Relaxed structures from a DFT study of Mg at the coincidence interface of Rh(111) with two sheets of graphene

They can include metastable forms and reference structures, such as a clean host or a free molecule. Learned potentials proposed many of the starting structures, and made any amorphous part.

A slab (C64Rh91), relaxed in r2SCAN+rVV10 with the first 45 atoms held:
155
Lattice="9.3746 2.3196 0 -6.6962 6.9589 0 0 0 32.23" pbc="T T F"
C -3.356 3.497 9.67
C 5.347 3.485 9.67
C 4 3.873 9.671
C 6.356 4.457 9.671
C 3.663 5.233 9.67
C 4.673 6.205 9.671
C 5.68 2.144 9.925
C 3.005 2.914 9.928
C 7.684 4.075 9.928
C -2.361 4.456 9.925
C 2.336 5.615 9.925
C 4.34 7.546 9.928
C 4.676 1.186 10.109
C 3.344 1.572 10.128
C 7.012 1.767 10.12
C -0.698 2.72 10.128
C 8.012 2.727 10.109
C 1.674 3.304 10.109
C -1.03 4.066 10.109
C 1.343 4.65 10.12
C -2.7 5.798 10.12
C -4.032 6.185 10.109
C 2.008 6.963 10.109
C 3.008 7.923 10.128
C 2.346 0.584 10.385
C 0.992 0.979 10.434
C 0.657 2.349 10.385
C 9.347 2.323 10.385
C -0.012 5.023 10.369
C -0.347 6.391 10.406
C -1.7 6.785 10.369
C 0.67 7.366 10.369
Rh 0.968 2.531 12.643
Rh 9.034 2.502 12.643
Rh -0.329 4.842 12.638
Rh -4.348 7.182 12.643
Rh -1.699 7.15 12.638
Rh 0.985 7.182 12.638
Rh -1.703 2.513 12.715
Rh 3.668 2.546 12.715
Rh 6.334 2.536 12.712
Rh -3.027 4.827 12.712
Rh 5.01 4.845 12.739
Rh 2.348 4.853 12.712
Rh 3.69 7.157 12.715
C -3.226 3.488 6.534
C 5.479 3.487 6.529
C 5.144 4.841 6.496
C 3.804 5.228 6.519
C -1.552 1.748 6.612
C 4.474 2.521 6.573
C 3.135 2.908 6.587
C -1.887 3.102 6.592
C 6.818 3.101 6.589
C 2.8 4.261 6.567
C 1.462 4.648 6.641
C -3.561 4.841 6.581
C -4.9 5.228 6.594
C -2.557 5.807 6.65
C 3.47 6.581 6.572
C 2.132 6.967 6.643
C -1.887 8.128 6.645
C -0.214 1.362 6.672
C 2.131 1.942 6.656
C 0.792 2.328 6.674
C 0.457 3.682 6.668
C -0.883 4.067 6.656
C -1.218 5.421 6.677
C 1.127 6.001 6.667
C -0.213 6.387 6.699
C -5.235 6.58 6.66
C -6.574 6.967 6.676
C -2.891 7.161 6.663
C -4.23 7.547 6.667
C -0.548 7.741 6.673
C 1.796 8.321 6.67
C 0.456 8.708 6.654
Rh 5.012 1.739 14.85
Rh -1.675 4.08 14.85
Rh 0.987 4.06 14.84
Rh -3.033 6.403 14.84
Rh -0.346 6.392 14.841
Rh 2.319 6.397 14.849
Rh 1.006 8.713 14.84
Rh -0.337 1.749 14.86
Rh 2.325 1.746 14.86
Rh 3.661 4.064 14.859
Rh 6.362 4.068 14.859
Rh -5.705 6.401 14.86
Rh 5.008 6.404 14.859
Rh 0.992 0.98 17.024
Rh 3.677 0.979 17.02
Rh -3.028 3.3 17.02
Rh -0.35 3.305 17.02
Rh 2.332 3.3 17.023
Rh 5.011 3.301 17.02
Rh 7.687 3.3 17.023
Rh -4.365 5.618 17.023
Rh -1.687 5.619 17.014
Rh 0.992 5.618 17.014
Rh 3.671 5.617 17.02
Rh -0.347 7.939 17.014
Rh 2.327 7.934 17.02
Rh -1.684 2.524 19.218
Rh 0.991 2.525 19.221
Rh 3.668 2.526 19.218
Rh 6.352 2.523 19.214
Rh 9.031 2.527 19.22
Rh -0.348 4.845 19.213
Rh 2.328 4.846 19.213
Rh 5.01 4.846 19.211
Rh -3.023 4.85 19.214
Rh -4.365 7.168 19.221
Rh -1.686 7.167 19.213
Rh 0.994 7.165 19.213
Rh 3.672 7.169 19.218
Rh -0.347 1.754 21.417
Rh 2.334 1.755 21.417
Rh 5.012 1.754 21.412
Rh -1.685 4.073 21.412
Rh 0.994 4.075 21.412
Rh 3.673 4.074 21.412
Rh 6.35 4.073 21.412
Rh -5.702 6.392 21.417
Rh -3.022 6.392 21.412
Rh -0.345 6.393 21.411
Rh 2.333 6.393 21.412
Rh 5.012 6.392 21.412
Rh 0.993 8.712 21.412
Rh 0.994 0.981 23.585
Rh 3.673 0.981 23.584
Rh -3.024 3.301 23.583
Rh -0.346 3.302 23.584
Rh 2.333 3.302 23.585
Rh 5.011 3.3 23.583
Rh 7.689 3.3 23.585
Rh -4.362 5.62 23.585
Rh -1.684 5.62 23.585
Rh 0.993 5.621 23.585
Rh 3.672 5.621 23.582
Rh -0.346 7.939 23.585
Rh 2.332 7.94 23.584
Rh -1.686 2.528 25.733
Rh 0.993 2.529 25.733
Rh 3.671 2.529 25.733
Rh 6.349 2.529 25.733
Rh 9.028 2.529 25.733
Rh -3.025 4.848 25.733
Rh -0.347 4.848 25.734
Rh 2.332 4.849 25.733
Rh 5.01 4.848 25.732
Rh -4.365 7.168 25.733
Rh -1.687 7.168 25.734
Rh 0.993 7.168 25.734
Rh 3.672 7.168 25.733

A slab (C64MgRh91), relaxed in r2SCAN+rVV10 with the first 45 atoms held:
156
Lattice="9.3746 2.3196 0 -6.6962 6.9589 0 0 0 32.23" pbc="T T F"
C -3.356 3.497 9.67
C 5.347 3.485 9.67
C 4 3.873 9.671
C 6.356 4.457 9.671
C 3.663 5.233 9.67
C 4.673 6.205 9.671
C 5.68 2.144 9.925
C 3.005 2.914 9.928
C 7.684 4.075 9.928
C -2.361 4.456 9.925
C 2.336 5.615 9.925
C 4.34 7.546 9.928
C 4.676 1.186 10.109
C 3.344 1.572 10.128
C 7.012 1.767 10.12
C -0.698 2.72 10.128
C 8.012 2.727 10.109
C 1.674 3.304 10.109
C -1.03 4.066 10.109
C 1.343 4.65 10.12
C -2.7 5.798 10.12
C -4.032 6.185 10.109
C 2.008 6.963 10.109
C 3.008 7.923 10.128
C 2.346 0.584 10.385
C 0.992 0.979 10.434
C 0.657 2.349 10.385
C 9.347 2.323 10.385
C -0.012 5.023 10.369
C -0.347 6.391 10.406
C -1.7 6.785 10.369
C 0.67 7.366 10.369
Rh 0.968 2.531 12.643
Rh 9.034 2.502 12.643
Rh -0.329 4.842 12.638
Rh -4.348 7.182 12.643
Rh -1.699 7.15 12.638
Rh 0.985 7.182 12.638
Rh -1.703 2.513 12.715
Rh 3.668 2.546 12.715
Rh 6.334 2.536 12.712
Rh -3.027 4.827 12.712
Rh 5.01 4.845 12.739
Rh 2.348 4.853 12.712
Rh 3.69 7.157 12.715
Mg 0.621 5.943 3.091
C 5.265 3.541 6.526
C 4.93 4.895 6.499
C 3.59 5.282 6.544
C 5.935 5.862 6.529
C 4.261 2.575 6.582
C 2.921 2.962 6.607
C -2.1 3.156 6.577
C 6.605 3.155 6.575
C 7.609 4.122 6.592
C 2.586 4.315 6.6
C -3.774 4.895 6.587
C 3.256 6.635 6.602
C 4.261 7.601 6.612
C 2.252 0.642 6.679
C 4.595 1.223 6.656
C -0.427 1.416 6.661
C 6.939 1.803 6.656
C 1.917 1.996 6.67
C 0.578 2.382 6.678
C 9.283 2.382 6.679
C 0.243 3.735 6.683
C -1.097 4.121 6.658
C 1.249 4.701 6.68
C -1.432 5.474 6.692
C -2.771 5.861 6.659
C 0.913 6.055 6.712
C -0.427 6.442 6.73
C -5.449 6.634 6.673
C 1.918 7.021 6.68
C -3.105 7.215 6.677
C -0.762 7.795 6.689
C 1.582 8.375 6.683
Rh 5.012 1.739 14.85
Rh -1.675 4.08 14.85
Rh 0.987 4.06 14.84
Rh -3.033 6.403 14.84
Rh -0.346 6.392 14.841
Rh 2.319 6.397 14.849
Rh 1.006 8.713 14.84
Rh -0.337 1.749 14.86
Rh 2.325 1.746 14.86
Rh 3.661 4.064 14.859
Rh 6.362 4.068 14.859
Rh -5.705 6.401 14.86
Rh 5.008 6.404 14.859
Rh 0.992 0.98 17.025
Rh 3.677 0.979 17.02
Rh -3.028 3.3 17.02
Rh -0.35 3.305 17.02
Rh 2.332 3.3 17.023
Rh 5.011 3.301 17.02
Rh 7.687 3.3 17.023
Rh -4.365 5.618 17.023
Rh -1.687 5.619 17.014
Rh 0.992 5.618 17.014
Rh 3.671 5.617 17.02
Rh -0.347 7.939 17.014
Rh 2.327 7.934 17.02
Rh -1.684 2.524 19.218
Rh 0.991 2.525 19.221
Rh 3.668 2.526 19.218
Rh 6.352 2.523 19.214
Rh 9.031 2.527 19.221
Rh -0.348 4.845 19.213
Rh 2.328 4.846 19.214
Rh 5.01 4.846 19.211
Rh -3.023 4.85 19.214
Rh -4.365 7.168 19.221
Rh -1.686 7.167 19.213
Rh 0.994 7.165 19.213
Rh 3.673 7.169 19.218
Rh -0.347 1.754 21.417
Rh 2.334 1.755 21.417
Rh 5.012 1.754 21.412
Rh -1.685 4.073 21.412
Rh 0.994 4.075 21.413
Rh 3.673 4.074 21.412
Rh 6.35 4.073 21.412
Rh -5.702 6.392 21.417
Rh -3.022 6.392 21.413
Rh -0.345 6.393 21.411
Rh 2.333 6.393 21.412
Rh 5.012 6.392 21.412
Rh 0.993 8.712 21.413
Rh 0.994 0.981 23.585
Rh 3.673 0.981 23.584
Rh -3.024 3.301 23.583
Rh -0.346 3.302 23.585
Rh 2.333 3.301 23.585
Rh 5.011 3.3 23.583
Rh 7.689 3.3 23.585
Rh -4.362 5.62 23.585
Rh -1.684 5.62 23.585
Rh 0.993 5.621 23.586
Rh 3.672 5.621 23.583
Rh -0.346 7.939 23.585
Rh 2.332 7.939 23.584
Rh -1.686 2.528 25.733
Rh 0.993 2.529 25.733
Rh 3.671 2.529 25.733
Rh 6.349 2.529 25.733
Rh 9.028 2.529 25.733
Rh -3.025 4.848 25.733
Rh -0.347 4.848 25.734
Rh 2.332 4.849 25.733
Rh 5.01 4.848 25.733
Rh -4.365 7.168 25.733
Rh -1.687 7.168 25.734
Rh 0.993 7.168 25.734
Rh 3.672 7.168 25.733

A slab (C64MgRh91), relaxed in r2SCAN+rVV10 with the first 45 atoms held:
156
Lattice="9.3746 2.3196 0 -6.6962 6.9589 0 0 0 32.23" pbc="T T F"
C -3.356 3.497 9.67
C 5.347 3.485 9.67
C 4 3.873 9.671
C 6.356 4.457 9.671
C 3.663 5.233 9.67
C 4.673 6.205 9.671
C 5.68 2.144 9.925
C 3.005 2.914 9.928
C 7.684 4.075 9.928
C -2.361 4.456 9.925
C 2.336 5.615 9.925
C 4.34 7.546 9.928
C 4.676 1.186 10.109
C 3.344 1.572 10.128
C 7.012 1.767 10.12
C -0.698 2.72 10.128
C 8.012 2.727 10.109
C 1.674 3.304 10.109
C -1.03 4.066 10.109
C 1.343 4.65 10.12
C -2.7 5.798 10.12
C -4.032 6.185 10.109
C 2.008 6.963 10.109
C 3.008 7.923 10.128
C 2.346 0.584 10.385
C 0.992 0.979 10.434
C 0.657 2.349 10.385
C 9.347 2.323 10.385
C -0.012 5.023 10.369
C -0.347 6.391 10.406
C -1.7 6.785 10.369
C 0.67 7.366 10.369
Rh 0.968 2.531 12.643
Rh 9.034 2.502 12.643
Rh -0.329 4.842 12.638
Rh -4.348 7.182 12.643
Rh -1.699 7.15 12.638
Rh 0.985 7.182 12.638
Rh -1.703 2.513 12.715
Rh 3.668 2.546 12.715
Rh 6.334 2.536 12.712
Rh -3.027 4.827 12.712
Rh 5.01 4.845 12.739
Rh 2.348 4.853 12.712
Rh 3.69 7.157 12.715
Mg 0.167 6.362 3.075
C 5.27 3.495 6.528
C 4.935 4.849 6.496
C 3.595 5.236 6.537
C 5.94 5.816 6.525
C 4.266 2.529 6.584
C 2.926 2.916 6.604
C -2.095 3.109 6.575
C 6.61 3.109 6.577
C 7.614 4.075 6.591
C 2.591 4.269 6.593
C -3.769 4.849 6.581
C 3.261 6.589 6.591
C 4.266 7.555 6.602
C 2.257 0.596 6.674
C 4.6 1.177 6.66
C -0.422 1.37 6.657
C 6.944 1.757 6.658
C 1.923 1.95 6.665
C 0.583 2.336 6.673
C 9.288 2.336 6.672
C 0.248 3.689 6.677
C -1.092 4.075 6.656
C 1.254 4.655 6.671
C -1.427 5.428 6.692
C -2.766 5.814 6.657
C 0.919 6.008 6.705
C -0.422 6.395 6.731
C -5.444 6.588 6.664
C 1.923 6.975 6.671
C -3.1 7.168 6.676
C -0.757 7.749 6.694
C 1.587 8.328 6.678
Rh 5.012 1.739 14.85
Rh -1.675 4.08 14.85
Rh 0.987 4.059 14.84
Rh -3.033 6.402 14.84
Rh -0.346 6.392 14.841
Rh 2.319 6.397 14.849
Rh 1.006 8.713 14.84
Rh -0.337 1.749 14.86
Rh 2.325 1.746 14.86
Rh 3.661 4.064 14.859
Rh 6.361 4.068 14.859
Rh -5.705 6.401 14.86
Rh 5.008 6.404 14.859
Rh 0.992 0.979 17.024
Rh 3.676 0.979 17.02
Rh -3.028 3.3 17.02
Rh -0.35 3.305 17.02
Rh 2.332 3.3 17.023
Rh 5.011 3.3 17.02
Rh 7.687 3.3 17.023
Rh -4.365 5.617 17.023
Rh -1.687 5.619 17.014
Rh 0.992 5.618 17.014
Rh 3.671 5.617 17.02
Rh -0.347 7.939 17.014
Rh 2.327 7.934 17.02
Rh -1.684 2.524 19.218
Rh 0.991 2.524 19.221
Rh 3.668 2.526 19.218
Rh 6.352 2.523 19.214
Rh 9.03 2.526 19.22
Rh -3.024 4.85 19.214
Rh -0.348 4.845 19.213
Rh 2.327 4.846 19.213
Rh 5.01 4.846 19.211
Rh -4.365 7.168 19.221
Rh -1.686 7.167 19.213
Rh 0.994 7.165 19.213
Rh 3.672 7.169 19.218
Rh -0.347 1.753 21.417
Rh 2.333 1.755 21.417
Rh 5.012 1.754 21.412
Rh -1.685 4.073 21.412
Rh 0.993 4.075 21.412
Rh 3.673 4.074 21.412
Rh 6.35 4.073 21.412
Rh -5.702 6.392 21.417
Rh -3.022 6.392 21.412
Rh -0.346 6.393 21.411
Rh 2.333 6.392 21.412
Rh 5.012 6.392 21.412
Rh 0.993 8.711 21.412
Rh 0.993 0.981 23.585
Rh 3.673 0.98 23.584
Rh -3.024 3.3 23.583
Rh -0.346 3.301 23.584
Rh 2.333 3.301 23.585
Rh 5.011 3.3 23.583
Rh 7.689 3.3 23.585
Rh -4.363 5.62 23.585
Rh -1.684 5.62 23.585
Rh 0.993 5.621 23.585
Rh 3.672 5.62 23.582
Rh -0.346 7.939 23.585
Rh 2.332 7.939 23.584
Rh -1.687 2.528 25.733
Rh 0.993 2.528 25.733
Rh 3.67 2.529 25.733
Rh 6.348 2.528 25.733
Rh 9.028 2.529 25.733
Rh -3.025 4.847 25.733
Rh -0.347 4.848 25.734
Rh 2.332 4.849 25.733
Rh 5.01 4.848 25.732
Rh -4.365 7.167 25.733
Rh -1.687 7.168 25.734
Rh 0.993 7.168 25.734
Rh 3.671 7.168 25.733

A slab (C64MgRh91), relaxed in r2SCAN+rVV10 with the first 45 atoms held:
156
Lattice="9.3746 2.3196 0 -6.6962 6.9589 0 0 0 32.23" pbc="T T F"
C -3.356 3.497 9.67
C 5.347 3.485 9.67
C 4 3.873 9.671
C 6.356 4.457 9.671
C 3.663 5.233 9.67
C 4.673 6.205 9.671
C 5.68 2.144 9.925
C 3.005 2.914 9.928
C 7.684 4.075 9.928
C -2.361 4.456 9.925
C 2.336 5.615 9.925
C 4.34 7.546 9.928
C 4.676 1.186 10.109
C 3.344 1.572 10.128
C 7.012 1.767 10.12
C -0.698 2.72 10.128
C 8.012 2.727 10.109
C 1.674 3.304 10.109
C -1.03 4.066 10.109
C 1.343 4.65 10.12
C -2.7 5.798 10.12
C -4.032 6.185 10.109
C 2.008 6.963 10.109
C 3.008 7.923 10.128
C 2.346 0.584 10.385
C 0.992 0.979 10.434
C 0.657 2.349 10.385
C 9.347 2.323 10.385
C -0.012 5.023 10.369
C -0.347 6.391 10.406
C -1.7 6.785 10.369
C 0.67 7.366 10.369
Rh 0.968 2.531 12.643
Rh 9.034 2.502 12.643
Rh -0.329 4.842 12.638
Rh -4.348 7.182 12.643
Rh -1.699 7.15 12.638
Rh 0.985 7.182 12.638
Rh -1.703 2.513 12.715
Rh 3.668 2.546 12.715
Rh 6.334 2.536 12.712
Rh -3.027 4.827 12.712
Rh 5.01 4.845 12.739
Rh 2.348 4.853 12.712
Rh 3.69 7.157 12.715
Mg 2.475 9.092 3.079
C -3.398 3.578 6.53
C 5.306 3.577 6.522
C 4.971 4.931 6.495
C 3.631 5.318 6.533
C 4.636 1.259 6.646
C -1.725 1.838 6.604
C 4.301 2.611 6.573
C 2.962 2.998 6.595
C -2.059 3.191 6.579
C 6.645 3.191 6.581
C -1.056 4.157 6.648
C 2.627 4.351 6.579
C -3.734 4.931 6.591
C -5.073 5.317 6.622
C 3.297 6.671 6.599
C -0.051 0.098 6.706
C 2.293 0.678 6.688
C -0.387 1.452 6.682
C 6.98 1.839 6.66
C 1.958 2.032 6.669
C 0.619 2.418 6.681
C 0.284 3.771 6.668
C 1.289 4.737 6.65
C -1.391 5.511 6.674
C -2.73 5.897 6.655
C 0.954 6.091 6.682
C -0.386 6.477 6.703
C -5.407 6.67 6.694
C 1.959 7.057 6.671
C -3.064 7.251 6.673
C -0.721 7.831 6.675
C 1.623 8.411 6.696
Rh 5.012 1.739 14.85
Rh -1.675 4.08 14.85
Rh 0.987 4.059 14.84
Rh -3.033 6.403 14.84
Rh -0.346 6.392 14.841
Rh 2.319 6.397 14.849
Rh 1.006 8.713 14.84
Rh -0.337 1.749 14.86
Rh 2.325 1.746 14.86
Rh 3.661 4.064 14.859
Rh 6.362 4.068 14.859
Rh -5.705 6.401 14.86
Rh 5.008 6.404 14.859
Rh 0.992 0.98 17.025
Rh 3.677 0.979 17.02
Rh -3.028 3.3 17.02
Rh -0.35 3.305 17.02
Rh 2.332 3.3 17.023
Rh 5.011 3.301 17.02
Rh 7.687 3.3 17.023
Rh -4.365 5.617 17.023
Rh -1.687 5.619 17.014
Rh 0.992 5.618 17.014
Rh 3.671 5.617 17.02
Rh -0.347 7.939 17.014
Rh 2.327 7.934 17.02
Rh -1.684 2.524 19.218
Rh 0.991 2.525 19.221
Rh 3.668 2.526 19.218
Rh 6.352 2.523 19.214
Rh 9.031 2.527 19.221
Rh -0.348 4.845 19.213
Rh 2.328 4.846 19.214
Rh 5.01 4.846 19.211
Rh -3.023 4.85 19.214
Rh -4.365 7.168 19.221
Rh -1.686 7.167 19.213
Rh 0.994 7.165 19.213
Rh 3.672 7.169 19.218
Rh -0.347 1.754 21.417
Rh 2.334 1.755 21.417
Rh 5.012 1.754 21.412
Rh -1.685 4.073 21.412
Rh 0.994 4.075 21.413
Rh 3.673 4.074 21.412
Rh 6.35 4.073 21.412
Rh -5.702 6.392 21.417
Rh -3.022 6.392 21.413
Rh -0.345 6.393 21.411
Rh 2.333 6.393 21.412
Rh 5.012 6.392 21.412
Rh 0.993 8.712 21.413
Rh 0.994 0.981 23.585
Rh 3.673 0.981 23.584
Rh -3.024 3.3 23.583
Rh -0.346 3.302 23.585
Rh 2.333 3.301 23.585
Rh 5.011 3.3 23.583
Rh 7.689 3.3 23.585
Rh -4.363 5.62 23.585
Rh -1.684 5.62 23.585
Rh 0.993 5.621 23.586
Rh 3.672 5.621 23.583
Rh -0.346 7.939 23.585
Rh 2.332 7.939 23.584
Rh -1.686 2.528 25.734
Rh 0.993 2.529 25.733
Rh 3.671 2.529 25.733
Rh 6.349 2.529 25.733
Rh 9.028 2.529 25.733
Rh -3.025 4.847 25.733
Rh -0.347 4.848 25.734
Rh 2.332 4.849 25.733
Rh 5.01 4.848 25.733
Rh -4.365 7.168 25.733
Rh -1.687 7.168 25.734
Rh 0.993 7.168 25.734
Rh 3.672 7.168 25.733

A slab (C64Rh91), relaxed in r2SCAN+rVV10 with the first 45 atoms held:
155
Lattice="9.3746 2.3196 0 -6.6962 6.9589 0 0 0 32.23" pbc="T T F"
C -3.356 3.497 9.67
C 5.347 3.485 9.67
C 4 3.873 9.671
C 6.356 4.457 9.671
C 3.663 5.233 9.67
C 4.673 6.205 9.671
C 5.68 2.144 9.925
C 3.005 2.914 9.928
C 7.684 4.075 9.928
C -2.361 4.456 9.925
C 2.336 5.615 9.925
C 4.34 7.546 9.928
C 4.676 1.186 10.109
C 3.344 1.572 10.128
C 7.012 1.767 10.12
C -0.698 2.72 10.128
C 8.012 2.727 10.109
C 1.674 3.304 10.109
C -1.03 4.066 10.109
C 1.343 4.65 10.12
C -2.7 5.798 10.12
C -4.032 6.185 10.109
C 2.008 6.963 10.109
C 3.008 7.923 10.128
C 2.346 0.584 10.385
C 0.992 0.979 10.434
C 0.657 2.349 10.385
C 9.347 2.323 10.385
C -0.012 5.023 10.369
C -0.347 6.391 10.406
C -1.7 6.785 10.369
C 0.67 7.366 10.369
Rh 0.968 2.531 12.643
Rh 9.034 2.502 12.643
Rh -0.329 4.842 12.638
Rh -4.348 7.182 12.643
Rh -1.699 7.15 12.638
Rh 0.985 7.182 12.638
Rh -1.703 2.513 12.715
Rh 3.668 2.546 12.715
Rh 6.334 2.536 12.712
Rh -3.027 4.827 12.712
Rh 5.01 4.845 12.739
Rh 2.348 4.853 12.712
Rh 3.69 7.157 12.715
C 5.391 3.392 6.54
C 5.056 4.746 6.503
C 3.716 5.132 6.529
C 6.061 5.712 6.533
C 4.387 2.426 6.589
C 3.047 2.812 6.605
C -1.975 3.006 6.588
C 6.73 3.006 6.592
C 7.734 3.972 6.609
C 2.712 4.166 6.583
C -3.649 4.746 6.577
C -2.645 5.711 6.647
C 3.381 6.486 6.575
C 2.043 6.871 6.645
C 4.386 7.452 6.592
C -0.302 1.266 6.669
C 2.043 1.846 6.666
C 0.704 2.232 6.678
C 0.369 3.586 6.673
C -0.971 3.971 6.653
C 1.374 4.552 6.651
C -1.306 5.325 6.673
C 1.039 5.905 6.672
C -0.301 6.291 6.7
C -5.323 6.485 6.657
C -2.979 7.065 6.668
C -4.318 7.451 6.671
C -0.636 7.645 6.679
C -1.975 8.032 6.656
C 1.708 8.225 6.668
C 0.368 8.612 6.656
C 2.712 9.191 6.671
Rh 5.012 1.739 14.85
Rh -1.675 4.08 14.85
Rh 0.987 4.059 14.84
Rh -3.033 6.402 14.84
Rh -0.346 6.392 14.841
Rh 2.319 6.397 14.849
Rh 1.006 8.713 14.84
Rh -0.337 1.749 14.86
Rh 2.325 1.746 14.86
Rh 3.661 4.064 14.858
Rh 6.362 4.068 14.858
Rh -5.705 6.401 14.86
Rh 5.008 6.404 14.858
Rh 0.992 0.979 17.025
Rh 3.677 0.978 17.02
Rh -3.028 3.3 17.02
Rh -0.35 3.305 17.02
Rh 2.332 3.3 17.023
Rh 5.011 3.301 17.02
Rh 7.687 3.3 17.023
Rh -4.365 5.617 17.023
Rh -1.687 5.619 17.014
Rh 0.991 5.618 17.014
Rh 3.671 5.617 17.02
Rh -0.347 7.939 17.014
Rh 2.327 7.934 17.02
Rh -1.684 2.524 19.218
Rh 0.991 2.524 19.22
Rh 3.668 2.526 19.218
Rh 6.352 2.523 19.213
Rh 9.031 2.527 19.22
Rh -3.023 4.85 19.213
Rh -0.348 4.845 19.213
Rh 2.328 4.846 19.213
Rh 5.01 4.846 19.21
Rh -4.365 7.167 19.22
Rh -1.686 7.167 19.213
Rh 0.994 7.165 19.213
Rh 3.672 7.169 19.218
Rh -0.347 1.753 21.416
Rh 2.334 1.755 21.417
Rh 5.012 1.754 21.412
Rh -1.685 4.073 21.411
Rh 0.994 4.075 21.412
Rh 3.673 4.074 21.412
Rh 6.349 4.073 21.411
Rh -5.702 6.392 21.417
Rh -3.022 6.392 21.412
Rh -0.345 6.393 21.41
Rh 2.333 6.392 21.412
Rh 5.012 6.392 21.411
Rh 0.993 8.711 21.412
Rh 0.994 0.981 23.584
Rh 3.673 0.98 23.583
Rh -3.024 3.3 23.582
Rh -0.346 3.301 23.584
Rh 2.333 3.301 23.584
Rh 5.011 3.3 23.582
Rh 7.689 3.3 23.584
Rh -4.363 5.62 23.584
Rh -1.684 5.62 23.585
Rh 0.993 5.621 23.585
Rh 3.672 5.62 23.582
Rh -0.346 7.939 23.585
Rh 2.332 7.939 23.583
Rh -1.686 2.528 25.732
Rh 0.993 2.529 25.732
Rh 3.671 2.529 25.732
Rh 6.348 2.528 25.732
Rh 9.028 2.529 25.732
Rh -3.025 4.847 25.732
Rh -0.347 4.848 25.733
Rh 2.332 4.849 25.732
Rh 5.01 4.848 25.731
Rh -4.365 7.167 25.732
Rh -1.687 7.168 25.733
Rh 0.993 7.168 25.733
Rh 3.671 7.168 25.732
